Calculated properties

Hf3TiO8 (I-42m) by r²SCAN → calculated minimum vertical band gap in the presence of SOC 4.02 eV
calcium iodide (P3̄m1) by r2SCAN+rVV10 → calculated minimum vertical band gap in the presence of SOC 4.45 eV
BaLa2PtO5 (P4/mbm) by r²SCAN → calculated minimum vertical band gap in the presence of SOC 2.78 eV
Li2CdSnS4 (Pmn21) by r²SCAN → calculated minimum vertical band gap in the presence of SOC 2.45 eV; vs measured: band gap = 3.26 eV (orthorhombic)